| formula | symmetry | theory | result | experiment |
|---|---|---|---|---|
| FeSi2 | P4/mmm | r2SCAN meta-GGA | highest phonon frequency 557 cm-1; mean phonon frequency 304 cm-1; Debye temperature of the mean phonon frequency 583 K; widest phonon gap 82 cm-1; zero point energy 56.5 meV/atom; isochoric specific heat at 298 K 0.554 J/(g K) | FeSi2 (Cmce): Debye temperature = 630 K (0 K, calorimetric, heat capacity) |
| beta-TeO2 | Pbca | r²SCAN+rVV10 | highest phonon frequency 724 cm-1; highest longitudinal phonon frequency at gamma 720 cm-1; mean phonon frequency 348 cm-1; Debye temperature of the mean phonon frequency 668 K; widest phonon gap 21 cm-1; zero point energy 64.8 meV/atom | TeO2 (amorphous): Debye temperature = 249 K (298 K, from elastic constants, sound velocity) |